DFT results

clean Si0.5Ge0.5(001)-(2×1) surface of a layer commensurate with the silicon lattice (−2.0% in-plane strain), reaction SiH2Cl2(g) → SiHCl2* + H* (dissociative adsorption) at the two atoms of one dimer (bare Si and bare Si), lateral cell area of 2.36 nm²; rev-vdW-DF2//r2SCAN+rVV10 (remark: r2SCAN+rVV10 missed its lab check on barriers; one random arrangement of the alloy); energy barrier measured from the adsorbed state 0.35 eV; TS energy vs. separated reactants -0.09 eV; reverse reaction barrier 1.97 eV; overall barrier height, largest energy difference between any state and a later, higher one 0.35 eV
fcc iridium (space group Fm-3m, No. 225), V_Ir; RPBE (remark: the same calculation in PBEsol missed its lab check); isotropic elastic dipole (positive for lattice expansion) -11.1 eV
Rh (elemental rhodium) (space group Fm-3m, No. 225), P_i diffusion, at the top of the highest barrier on the 3D diffusion pathway, 4 Rh neighboring P; r2SCAN (remark: rough, from a coarse k-mesh); relaxation volume 21.7 Å3
amorphous In2O3, O atom (bonded to 3 In at 2.05 to 2.19 Å), defect-free, quenched sample 3; LAK on r2SCAN geometries (remark: such values missed their lab check; a learned potential made the glass); electric quadrupole coupling constant C_Q of the O-17 nucleus 4.47 MHz